Computed values

DFT-r2SCAN predicts that Ta₂Ir₂In (P4/mbm, #127) has an electrons per atom (filled shells, In 5p) of 2.4 and a band centre from the Fermi level (filled shells, In 5p) of -3.82 eV.

r²SCAN+rVV10 gives La3AgN (Pnma) an electrons per atom (filled shells, N 2p) of 3.9 and a band centre from the Fermi level (filled shells, N 2p) of -2.96 eV.

DFT-r2SCAN gives BaSr₂Ag (Pnma, #62) an electrons per atom (filled shells, Ba 5p) of 6.0, a band centre from the Fermi level (filled shells, Ba 5p) of -14.55 eV, an electrons per atom (filled shells, Ag 4d) of 9.9 and a band centre from the Fermi level (filled shells, Ag 4d) of -4.91 eV.

DFT-r2SCAN gives PuNi₄ (C2/m, #12) an electrons per atom (filled shells, Pu 6d) of 3.1, a band centre from the Fermi level (filled shells, Pu 6d) of -3.19 eV, an electrons per atom (filled shells, Pu 5f) of 5.2, a band centre from the Fermi level (filled shells, Pu 5f) of -1.52 eV, an electrons per atom (filled shells, Ni 3d) of 8.8 and a band centre from the Fermi level (filled shells, Ni 3d) of -2.06 eV.

DFT-r2SCAN predicts that LaPt₃Al₆ (P2₁/m, #11) has an electrons per atom (filled shells, La 5d) of 2.2, a band centre from the Fermi level (filled shells, La 5d) of -2.13 eV, an electrons per atom (filled shells, La 4f) of 0.1, a band centre from the Fermi level (filled shells, La 4f) of -1.75 eV, an electrons per atom (filled shells, Pt 5d) of 9.0 and a band centre from the Fermi level (filled shells, Pt 5d) of -4.18 eV.

r²SCAN+rVV10 predicts that NbTeSe (P3m1) has an electrons per atom (filled shells, Nb 4d) of 4.2, a band centre from the Fermi level (filled shells, Nb 4d) of -2.96 eV, an electrons per atom (filled shells, Te 5s) of 1.8, a band centre from the Fermi level (filled shells, Te 5s) of -11.57 eV, an electrons per atom (filled shells, Te 5p) of 4.1 and a band centre from the Fermi level (filled shells, Te 5p) of -3.25 eV.

DFT-r2SCAN gives TbPdAl (Pnma, #62) an electrons per atom (filled shells, Tb 5d) of 2.1, a band centre from the Fermi level (filled shells, Tb 5d) of -2.55 eV, an electrons per atom (filled shells, Pd 4d) of 9.2, a band centre from the Fermi level (filled shells, Pd 4d) of -3.93 eV, an electrons per atom (filled shells, Al 3p) of 2.3 and a band centre from the Fermi level (filled shells, Al 3p) of -2.74 eV.

r²SCAN+rVV10 predicts that La₃NTe₃ (C2/m, #12) has an electrons per atom (filled shells, Te 5s) of 1.7, a band centre from the valence band top (filled shells, Te 5s) of -10.31 eV, an electrons per atom (filled shells, Te 5p) of 4.6 and a band centre from the valence band top (filled shells, Te 5p) of -1.92 eV.